{"formula": "amorphous Al₂O₃ with 7.2×10¹⁴ OH/cm²", "case": "reaction [C4H9O3P]H* + MoCl5 → [C4H9O3P]MoCl4* + HCl at a full inhibitor layer of butylphosphonic acid (bound by BuPO3H2 + OH* → PC4H10O3* + H2O; 5.4 per nm²), surface cell area 1.11 nm², p = 10 Pa", "xc": "transition-state theory on r2SCAN+rVV10", "remark": "not checked against measurements; from a constrained structure, not a true saddle; one patch of a glass that a learned potential made; the reference layer relaxed to a lower form; the slab has a lower form; the true top may be higher; with estimated vibrations", "Arrhenius activation energy of the surface reaction starting from the adsorbed state at 400 °C [eV]": 1.59, "log10 of the first-order pre-exponential factor for reaction of the adsorbed species in s⁻¹ at 400 °C": 10.3, "log10 of the rate constant from the adsorbed state in s⁻¹ at 400 °C": -1.6, "log10 of the reactive sticking probability at 400 °C": -15.3}